DFT results

the gas-phase reaction NiCl2(PH3) → NiCl2 + PH3 by PBE0-D3(BJ) (remark: this method missed its lab check; a ground state's spin is unsure) => bond dissociation enthalpy at 298 K 84.3 kJ/mol, reaction entropy at 298 K and 1 bar 110 J/(mol K)
O(2×1)/Mo(110) with threefold-hollow adsorption at θ_O = 0.5, F atom (bonded to 2 Mo of the surface; F-surface Mo 2.09 to 2.12 Å; one of 2 alike) of reacted NF3 (split into N (on Mo) and 3 × F (on Mo)), at a coverage of 0.89/nm² by RPBE ΔSCF on r2SCAN+rVV10 geometries (remark: not checked against measurements; other products may be lower) => core-level F 1s binding-energy shift (relative to F bonded to N in gaseous NF3, after adding the adsorbate-free surface's work function) -5.89 eV
bare RuAl (110) substrate, N atom (bonded to H and 2 C, and to Ru of the surface) of intact adsorbed HNMe2, at a coverage of 1.00/nm² by RPBE ΔSCF on r2SCAN+rVV10 geometries (remark: its lab check passed, but had no case like this) => core-level N 1s binding energy (from the Fermi level, calibrated to one measured line) 400.08 eV
Ge–Ge oxidation by H2O2(aq) in the Ge(OH)3-GeH3 cluster model of Ge, microsolvated by 3 additional H2O, c(etchant) = 1 mol/L, oxidation in multiple steps by r2SCAN-D4/SMD//B3LYP-D4 (remark: this method missed its lab check; ωB97M-V's barriers for Ge and SiGe are far above those from measured etch rates) => Gibbs energy barrier at 25 °C (largest rise from the reactants or any minimum reached first) 74.8 kJ/mol, log10 of the Eyring rate per bond in s⁻¹ (25 °C, 1 mol/L of etchant) -0.3
Ni(CH3C(O)CHC(CH2)O)* → Ni* + CH3C(O)CHC(CH2)O* on the Si-terminated NiSi2(111) surface by rev-vdW-DF2 (remark: this method puts whole depositions too far uphill) => reaction energy (each species adsorbed separately) 0.24 eV
Mg at the coincidence interface of Mo(001) with TiN(001), one solute atom per 0.79 nm², matched at 8:9 surface cells, rotated by 45°, TiN strained by -0.7% and -0.7% by r2SCAN (remark: this method missed its lab check; an idealized interface, with no sites tried inside the TiN) => Rice-Wang change in the work of separation per solute atom (negative if embrittling) (solute on the TiN fracture surface) 1.09 eV, change in the work of separation per area (solute on the TiN fracture surface) 0.22 J/m²
amorphous mixed oxide of indium, gallium and zinc in the atomic proportions 1:3:2, O atom (bonded to 2 Ga and 1 Zn; 3.61 Å from the defect) at an O vacancy (charge +2; the missing O was bonded to 1 In, 1 Ga and 1 Zn; nearest metals Zn at 1.7 Å, Ga at 2.0 Å, In at 2.3 Å, Ga at 2.6 Å and Ga at 2.8 Å) by r2SCAN (remark: not checked against measurements; a learned potential made the glass; without the cell's charged background, about 0.2 eV higher per unit of positive charge; with the core hole its sign may differ) => initial-state O 1s binding-energy shift (relative to its element's mean in the defect-free film) 0.24 eV, initial-state O 1s binding-energy shift (relative to the same atom without the defect) 0.15 eV
pristine C54 TiSi2(001), O atom (bonded to 2 Si and Ti of the surface) of reacted NO (split into N (on Si and Ti) and O (on Si and Ti)), at a coverage of 0.64/nm² by r2SCAN on r2SCAN+rVV10 geometries (remark: the thin slab distorts; the surface is metastable, as it has a lower form; other products may be lower) => Bader charge of O (ground state) -1.63 e, Bader charge of O (with the core hole, counting its charge) -1.02 e, adsorbate's gain of Bader electrons with the core hole (which overstates the charge transfer) 0.40
3-atom Mo cluster on hydroxylated monoclinic HfO2(-111), with 2.3 terminal OH and 2.3 bridging OH per nm², no reaction with the surface by rev-vdW-DF2 (remark: the same calculation in r2SCAN+rVV10 missed its lab check; may include a change of the surface itself) => energy of the heaped or upright form less the flat-lying form 0.53 eV
trimethylsiloxy-functionalized α-cristobalite SiO2(101) (2.4 OSiMe3 and 2.4 OH per nm²) with adsorbed SiH4, adsorbed without dissociation, 0.61/nm² by RPA@PBEsol//r2SCAN+rVV10 (remark: not checked against measurements; one of several forms of this termination) => adsorption energy (negative if bound) -0.17 eV
process e⁻ + RuH2(PF3)3 → RuH2(PF3)2⁻ + PF3 (DEA, gas phase) by r2SCAN-D4//ωB97X-D3(BJ) (remark: not checked against measurements) => thermochemical threshold energy at 0 K -0.16 eV
Ga2O3 with an amorphous structure, O atom (bonded to 3 Ga at 1.84 to 2.04 Å), sample 1, generated by quenching, no defect introduced by r2SCAN with semicore states (remark: such values missed their lab check; a learned potential made the glass) => quadrupole coupling C_Q of ¹⁷O 6.32 MHz
LiF (bulk) in Fm-3m, etch reaction LiF(s) + 2 NH3(g) → LiF(NH3)2(g) by ωB97M-V//r2SCAN+rVV10 (remark: only r2SCAN+rVV10 has a lab check's verdict) => overall reaction energy per atom removed 1.33 eV
a Si dangling bond (backed by two O and one Si) near the interface of SiO2 on Si(110), 1.4 Å into the amorphous SiO2 from interface 1, total charge +1, reaction: Si-H → bare Si + H in a nearby bond by HSE06 (remark: one path at one site in one model; this method missed its lab check) => energy of the transition state relative to the neutral passivated site alone and a hole at the valence edge of Si 2.76 eV, energy of the final state relative to the neutral passivated site alone and a hole at the valence edge of Si 2.22 eV
ABC-type thermal Rh ALD on Rh(111) (A = Rh(hfac)(CO)2, B = NH3, C = H2), doses: 10 Pa for 2 s then 100 Pa for 10 s then 100 Pa for 10 s, with 5 s purges, hfac: hexafluoroacetylacetonate by a mean-field microkinetic model on r2SCAN+rVV10//rev-vdW-DF2 (worse than guessing on published processes) (remark: this model missed its lab check; the model has no sink for the precursor's carbon, so any that stays limits growth; the slab's lower magnetic state isn't used; no growth of Rh, with solid C favoured; that may be false, as this functional puts deposition too far uphill) => net Rh growth per cycle (100 °C) 0.00 atoms/nm²
monoclinic (P21/c) ZrO2 with Al on 3.12% of the cation sites and Ta on 3.12% of the cation sites, stress-free, one quasi-random Zr30AlTaO64 cell by r2SCAN+rVV10 => mean Born effective charge of Al 3.54 e, mean Born effective charge of Zr 5.29 e, mean Born effective charge of Ta 6.27 e, mean Born effective charge of O -2.63 e